Task: estimate the a mean-field microkinetic model on optB88-vdW//rev-vdW-DF2 (worse than guessing on published processes) result for thermal ALD of CoSi2 on Si-terminated CoSi2(111) using Co(Me-amd)2 followed by SiH4 (doses: 10 Pa for 2 s then 100 Pa for 10 s, with 5 s purges, Me-amd: N,N'-dimethylacetamidinate) (remark: this model missed its lab check; growth from the precursor alone may be false; the precursor already loosens a ligand as it lands; the model has no sink for the precursor's carbon, so any that stays limits growth; self-limited growth; the amount may depend on the film's assumed reach).
Answer: net growth per cycle (GPC) of Co at 300 °C 24 atoms/nm² and net growth per cycle (GPC) of Si at 300 °C 49 atoms/nm²

Q: What does a mean-field microkinetic model on optB88-vdW//rev-vdW-DF2 (worse than guessing on published processes) give for the three-pulse thermal ALD process for CoSi with Co(CH2CHCH2)(CO)3 first, SiCl4 second and H2 third on Co- and Si-co-terminated CoSi(100) (doses: 10 Pa for 2 s then 100 Pa for 10 s then 100 Pa for 10 s, with 5 s purges) (remark: this model missed its lab check; growth from the precursor alone may be false; the model has no sink for the precursor's carbon, so any that stays limits growth; self-limited growth, off the film's composition)?
A: The net growth per cycle (GPC) of Co at 200 °C is 5.3 atoms/nm² and the net growth per cycle (GPC) of Si at 200 °C is 0.36 atoms/nm².